DFT results

1. GaAlAsSb(010) surface (Pmm2), 6.3 Å thick film: HISS (remark: doubtful: it includes the strain energy of another functional's geometry) surface energy 0.75 J/m²
2. Ru₂Co₂CuAl₅(101) surface (P4/mmm), 11.6 Å thick film: r2SCAN meta-GGA surface energy 2.52 J/m²
3. Rh₃In(100) surface (Pmmn), 6.8 Å thick film: r2SCAN+SOC (remark: doubtful: it includes the strain energy of another functional's geometry) surface energy 1.54 J/m²
4. IrCo₂NiGa₄(112̄0) surface (R3̄m), 4.1 Å thick film: HSE06 hybrid DFT (remark: doubtful: it includes the strain energy of another functional's geometry) surface energy 1.28 J/m²
5. TiCoNiZn(100) surface (I4̄m2), 7.7 Å thick film: PET-OMat-S (machine-learned potential) surface energy 1.99 J/m²
6. CoPt₃Ni₃(112̄0) surface (R3m), 6.6 Å thick film: GAM (remark: doubtful: it includes the strain energy of another functional's geometry) surface energy 1.86 J/m²
7. AgNO₃(001) surface (P2₁2₁2), 15.3 Å thick film: DFT-LDA (remark: doubtful: it includes the strain energy of another functional's geometry) surface energy 0.35 J/m²
8. Hf6N5 (C2/m), (110) surface, 9.1 Å film: SOGGA (remark: doubtful: it includes the strain energy of another functional's geometry) surface energy 2.65 J/m²